crystal, case, method, remark, quadrupole coupling C_Q of ¹⁷O [MHz], field-gradient asymmetry η
a-InGaZnO4 at a low density of 4.75 g/cm³, "O atom (bonded to 2 In and 2 Zn; 2.80 Å from the defect) at an O vacancy holding two H (charge 0; as two H on metals; the missing O was bonded to 2 In, 1 Ga and 1 Zn; nearest metals In at 2.0 Å, Ga at 2.3 Å, In at 2.5 Å, Zn at 2.5 Å and Zn at 3.4 Å)", DFT (r2SCAN), "such values missed their lab check; a learned potential made the glass; the sign means little, as η is near 1", -1.99, 0.96